Calculated properties

| Compound | Symmetry | System | Functional | Remark | Result |
|---|---|---|---|---|---|
| FeSi-type PtAl | - | strained +0.75% in shear between [110] and [001] | EAM (force field) | - | softest optical mode frequency at q = 0 (negative if unstable) 46.62 cm^-1 |
| monoclinic YAgSn2S4 | P2/m, #10 | uniaxially strained by -2% along [001] | r2SCAN | - | softest optical mode frequency at q = 0 (negative if unstable) -44.87 cm^-1 |
| tetragonal LiBaAgVSe4 | I-4, #82 | - | PET-OMat-S (machine-learned potential) | - | softest optical mode frequency at q = 0 (negative if unstable) 23.90 cm^-1 |
| tetragonal YBiO2I2 | P4mm, #99 | - | LDA | - | softest optical mode frequency at q = 0 (negative if unstable) 57.79 cm^-1 |
| ZrGaInAl | Pmmm | - | LDA | - | softest optical mode frequency at q = 0 (negative if unstable) 75.19 cm^-1 |
| ZnCdO2 | P4/mmm | +1.2% uniaxial strain along [001] | MACE-MPA-0 (machine-learned potential) | - | softest optical mode frequency at q = 0 (negative if unstable) -120.8 cm^-1 |
| NaCuHgSnSSe3 | P1 | - | SevenNet-0 (machine-learned potential) | - | softest optical mode frequency at q = 0 (negative if unstable) 24.84 cm^-1 |
| tetragonal GaAl6As7 | I-4m2, #119 | - | PET-OMat-S (machine-learned potential) | - | softest optical mode frequency at q = 0 (negative if unstable) 52.63 cm^-1; κl,avg (300 K) 39.75 W/m·K; phonon thermal conductivity perpendicular to the c-axis at room temperature 46.41 W/m·K; Tr(κL)/3 at room temperature with zero isotopic mass variance 39.97 W/m·K |
| chalcopyrite CdSiP2 | - | uniaxially strained by +1.5% along [100] | HSE06 | - | softest optical mode frequency at q = 0 (negative if unstable) 70.69 cm^-1 |
| tetragonal V2WIn | P4/mmm, #123 | - | PET-OMat-S (machine-learned potential) | - | softest optical mode frequency at q = 0 (negative if unstable) 119.7 cm^-1 |
| trigonal YHf2N3 | P-3m1, #164 | uniaxially strained by -2% along [0001] | r2SCAN | - | softest optical mode frequency at q = 0 (negative if unstable) 104.1 cm^-1 |
| triclinic Mg2Zn3CdS2Se4 | P1, #1 | (100) biaxial strain, ε = -3% | r2SCAN | - | softest optical mode frequency at q = 0 (negative if unstable) 49.59 cm^-1 |
| trigonal ordered In0.5Ga0.5Bi | P3m1, #156 | - | r2SCAN | metallic, and in good metals electrons carry most of the heat; the lattice part leaves out scattering by electrons, so may be too high | softest optical mode frequency at q = 0 (negative if unstable) 22.68 cm^-1; κL,c(300 K) 4.680 W/m·K |
| zabuyelite (Li2CO3) | - | - | PBEsol | - | softest optical mode frequency at q = 0 (negative if unstable) 92.44 cm^-1 |
| tetragonal AgCd2InS4 | I-42m, #121 | under 3 GPa | LDA | - | softest optical mode frequency at q = 0 (negative if unstable) 31.18 cm^-1 |
| trigonal ordered In1.5Ga0.5BAs3 | P3m1, #156 | - | r2SCAN | - | softest optical mode frequency at q = 0 (negative if unstable) 31.82 cm^-1 |